Compound & Space group & Method & Refractive index at 589 nm (at 39° from c) & Refractive index at 589 nm (at 22° from a) & Refractive index at 589 nm (along b) \\
\hline
RbSnCl2F & P21/m & r2SCAN+rVV10 shifted to the HSE06 gap & 1.84 & 1.98 & 2.09 \\